Calculated properties

We ran ωB97X-D3(BJ) on the product complex of the gas-phase protolysis Cu(P(CH3)3)Cp + N2H4 → Cu(P(CH3)3)(NH2NH) + CpH (in the singlet electronic state) and found that its Cu-C distance (bond that the reaction breaks) is 2.05 Å, its Cu-C Mayer bond order (bond that the reaction breaks) is 1.04, its H-N distance (bond that the reaction breaks) is 2.77 Å, its H-N Mayer bond order (bond that the reaction breaks) is 0.02, its Cu-N distance (bond that the reaction forms) is 1.88 Å and its Cu-N Mayer bond order (bond that the reaction forms) is 0.75.